Computed values

Task: estimate the r2SCAN+rVV10 result for the reaction Mo(PhEt)2 → C16H19Mo* + H* (by C-H scission; Mo(PhEt)2 = bis(ethylbenzene)molybdenum) on clean (111) surface of platinum (supercell area of 1.07 nm²) (remark: crowded by its periodic images).
Answer: Bader charge on the reacting C atom in the transition state -0.04 e and Bader charge on the reacting H atom in the transition state 0.06 e

Q: What does HSE06-D3(BJ)//r2SCAN+rVV10 give for the reaction Ge2H6(g) → GeH3* + GeH3* (dissociative adsorption) at the two atoms of one dimer (bare Si and bare Si) on pseudomorphic Si0.5Ge0.5(001)-2×1 on the Si lattice (−2.0% strain), with co-adsorbed H on sites surrounding the reaction site (surface supercell of 2.36 nm²) (remark: not checked against measurements; one random arrangement of the alloy)?
A: The adsorption energy of the reactant before it reacts (negative values mean binding) is -0.71 eV and the energy of the product relative to the separated reactants is -2.85 eV.

Q: What does RPBE give for Co at the (221)[1-10] Σ9 STGB of fcc Cu (areal solute density 1.3 atoms/nm²) (remark: the same calculation in r2SCAN missed its lab check; the solute's site lies off the boundary plane)?
A: The segregation energy at the most favorable segregation site, referenced to the lowest-energy bulk Cu site (negative means segregation is favorable) is 0.00 eV.

Q: What does r2SCAN+rVV10 give for cerium-doped Hf0.5Zr0.5O2, monoclinic P21/c polymorph, 3.12% cation-site doping (unstressed, disorder represented by a single Zr16Hf15CeO64 quasirandom cell)?
A: The monoclinic cell angle is 99.1 degrees and the cell volume divided by the number of cation sites is 34.89 Å^3.

Task: estimate the r2SCAN+rVV10 result for monoclinic (P21/c) ZrO2 with Cd on 6.25% of the cation sites and compensating vacancies on 3.12% of the O sites (stress-free, one quasi-random Zr30Cd2O62 cell) (remark: not checked against measurements).
Answer: bulk modulus (Voigt–Reuss–Hill average) 197 GPa and Hill average of the shear modulus, μ_H 85 GPa

Q: What does RPBE give for a 6-atom Zn cluster on W(110) (unreacted with the surface) (remark: the same calculation in r2SCAN+rVV10 missed its lab check; a larger cell may hold a lower, longer shape)?
A: The energy of the heaped or upright form less the flat-lying form is 0.93 eV.

Task: estimate the LC-ωPBE-D3(BJ)/SMD//B3LYP-D4 result for the breaking of the silicon–silicon bond in Si(GeH3)2(OH)-SiH3 (a molecular model of SiGe) by the F⁻ ion in water (extra explicit waters: 3, etchant: 1 M, mechanism: associative) (remark: this method missed its lab check; in ωB97M-V/SMD it lies below a neighboring minimum, so is no barrier from that side).
Answer: ΔG(separated reactants → H-transfer TS3) at 25 °C 71.1 kJ/mol

Q: What does ωB97M-V//ωB97X-D3(BJ) give for the reaction GeFI2(g) → GeI2(g) + F(g) (remark: not checked against measurements)?
A: The ΔE_diss(0 K) is 3.43 eV.

Q: What does transition-state theory on rev-vdW-DF2//r2SCAN+rVV10 give for the reaction Ru(dmpd)* + H2 → RuH* + Hdmpd on amorphous SiO2 with 4.1 OH per nm², carrying the product of O-H* + Ru(dmpd)2 → O-Ru(dmpd)* + Hdmpd (A = 1.45 nm², P = 10 Pa) (remark: not checked against measurements; a spin crossing wasn't calculated; one patch of a glass that a learned potential made; the precursor's own reaction is doubtful; the slab has a lower form)?
A: The activation energy of the reaction from the adsorbed state, from the local Arrhenius slope at 250 °C is 0.37 eV, the log10 k_fwd (k_fwd in s⁻¹, adsorbed reactant) at 250 °C is 9.6, the log10(k_rev/s⁻¹) at 250 °C is 12.7 and the log10 of forward reaction events per site per second at 250 °C, disregarding the reverse reaction is 3.3.

Q: What does HSE06 on r2SCAN geometries give for an In atom (bonded to 6 O at 2.07 to 2.28 Å) in In2O3 in the amorphous phase (quenched, defect-free, sample ID 4) (remark: such values missed their lab check, which had only other elements; a learned potential made the glass)?
A: The indium-115 quadrupolar coupling C_Q is -201 MHz.

Q: What does r²SCAN give for an O atom (neighbours Zn at 1.94 Å (which has 4 O), Zn at 2.02 Å (4 O), In at 2.05 Å (5 O); 2.37 Å from the defect) at interstitial H (charge -1; as H on metal; nearest metals Zn at 1.6 Å, Zn at 1.9 Å, Zn at 2.1 Å, Zn at 2.3 Å and Zn at 3.0 Å) in amorphous In-Ga-Zn oxide (In:Ga:Zn = 2:1:3) (remark: not checked against measurements; a learned potential made the glass; usually not the lowest form at this charge; without the cell's charged background, about 0.2 eV higher per unit of positive charge; with the core hole its sign may differ)?
A: The initial-state O 1s core-level shift (CLS) from the mean O binding energy in the defect-free film is -0.32 eV and the O 1s BE shift (initial state only, same atom, defective minus pristine) is -0.49 eV.

Q: What does HSE06-D3//r2SCAN+rVV10 give for In(acac)3 adsorbed on amorphous InGaZnO4 with 6.9 OH per nm² (non-dissociative adsorption, θ = 0.43 nm⁻²) (remark: not checked against measurements; partly dissociated, with a bond stretched by over 18%; one small patch, and a learned potential made the glass; the surface is metastable, as it has a lower form; a bond of the surface opens)?
A: The E_ads (negative for stable adsorption) is -1.98 eV.